rMS-RPBEl run on CdGeIn4O8 (R3m) finished: formation energy = -1.22 eV/atom
SevenNet-l3i5 (machine-learned potential) run on Sr2Cu2SSeF2 (P4mm, tetragonal) finished: formation energy = -2.07 eV/atom
DFT-HSE06 run on SnZrICl5 (P1, triclinic) finished: formation energy = -1.49 eV/atom
DFT (LDA) run on Mo3Rh2Pt (P-6m2, hexagonal) finished: formation energy = -0.15 eV/atom
DFT-HSE06 run on MgAlPSe (R3m, rhombohedral) finished: formation energy = -0.99 eV/atom
DFT-PBEsol run on Sr4As2HBr (R-3m, rhombohedral) finished: formation energy = -1.23 eV/atom
vdW-DF3-opt2 run on Ti2AlC (R3m, rhombohedral) (remark: doubtful: it includes the strain energy of another functional's geometry) finished: formation energy = -0.76 eV/atom
DFT-r2SCAN run on Pd2Ga2Ge (P-3m1) finished: formation energy = -0.39 eV/atom
rMS-RPBEl run on In4AlPSb4 (R3m, rhombohedral) (remark: doubtful: it includes the strain energy of another functional's geometry) finished: formation energy = -0.09 eV/atom
PET-MAD-S 1.6 (machine-learned potential) run on RbCdIrI2Br2Cl2 (P1, triclinic) finished: formation energy = -1.08 eV/atom
DFT (LDA) run on TiRhCuSn (F-43m, cubic) finished: formation energy = -0.48 eV/atom
DFT (LDA) run on K2NiF4-type Rb2MgF4 (remark: doubtful: it includes the strain energy of another functional's geometry) finished: formation energy = -3.36 eV/atom
optB86b-vdW run on Sr2IrPtCN (F222, orthorhombic) (remark: doubtful: it includes the strain energy of another functional's geometry) finished: formation energy = -0.52 eV/atom
DFT (LDA) run on Na3AuO (Pm-3m) finished: formation energy = -0.87 eV/atom
r2SCAN+SOC run on Pb4CdS3Se2 (I4mm) (remark: doubtful: it includes the strain energy of another functional's geometry) finished: formation energy = -0.57 eV/atom
DFT-HSE06 run on Cs2PtC2 (P-3m1, trigonal) finished: formation energy = -0.14 eV/atom